Computed values

Q: What does r2SCAN+rVV10 give for a free-standing (010) film of 6 cation layers cut from monoclinic (P21/c) ZrO2 (with 1 HF taken up on each face per 27 Å² cell) (remark: not checked against measurements; sensitive to the arrangement of H; the k-mesh can miss a band edge)?
A: The ionisation energy (mean of both faces) is 7.88 eV, the electron affinity (mean of both faces) is 3.52 eV and the calculated band gap (counting any surface states) is 4.35 eV.

Q: What does r2SCAN+rVV10 give for a free-standing (011) slab of polar orthorhombic (Pca21) HfO2 with 12 cation layers (polar axis: c, adsorbates: none) (remark: the same calculation in HSE06 missed its lab check; it may have no barrier to the lower form; only metastable; the k-mesh can miss a band edge)?
A: The ionisation energy (from the bulk band edge, polarization's positive face) is 5.19 eV and the ionisation energy (from the bulk band edge, polarization's negative face) is 8.22 eV.

Task: estimate the one-shot HSE06 on r2SCAN+rVV10 orbitals and geometries result for a free-standing (10-10) film of 8 cation layers cut from wurtzite (P63mc) AlN (bare) (remark: this method missed its lab check; the k-mesh can miss a band edge).
Answer: ionisation energy (from the bulk band edge, mean of both faces) 6.81 eV

Task: estimate the one-shot HSE06 on r2SCAN+rVV10 orbitals and geometries result for a free-standing (001) film of 8 cation layers cut from tetragonal (P42/nmc) Hf0.5Zr0.5O2 (indexed on a 3.6 × 3.6 × 5.2 Å cell, Hf and Zr in alternate planes, in-plane lattice relaxed, with areas as cut, bare) (remark: not checked against measurements; the film left that phase as it relaxed, and what it became depends on the search; the k-mesh can miss a band edge).
Answer: ionisation energy (mean of both faces) 9.11 eV, electron affinity (mean of both faces) 3.43 eV and calculated band gap (counting any surface states) 5.68 eV

Task: estimate the one-shot HSE06 on r2SCAN+rVV10 orbitals and geometries result for a freestanding (001)-oriented brookite (Pbca) TiO2 film 6 cation layers thick (2 adsorbed NH3 per face per 50 Å² surface unit cell, indices based on a 9.2 × 5.4 × 5.1 Å unit cell) (remark: this method missed its lab check; sensitive to the arrangement of H; the k-mesh can miss a band edge).
Answer: ionisation energy (from the bulk band edge, mean of both faces) 6.85 eV

Task: estimate the r2SCAN+rVV10 result for a free-standing (001) slab of polar orthorhombic (Pca21) ZrO2 with 6 cation layers (polar along c, 1×2 in-plane supercell, 2 ion pairs adsorbed (OH⁻ on the positive side, H⁺ on the negative side), 2 substitutional aluminum on zirconium sites and 1 oxygen vacancy per 53 Å² supercell, dopants in the cation plane nearest the positive polar surface) (remark: not checked against measurements; includes a lasting rearrangement of the host; sensitive to the arrangement of H; the k-mesh can miss a band edge).
Answer: ionisation energy (polarization's positive face) 6.91 eV, ionisation energy (polarization's negative face) 5.96 eV, electron affinity (polarization's positive face) 2.74 eV, electron affinity (polarization's negative face) 1.80 eV and calculated band gap (counting any surface states) 4.16 eV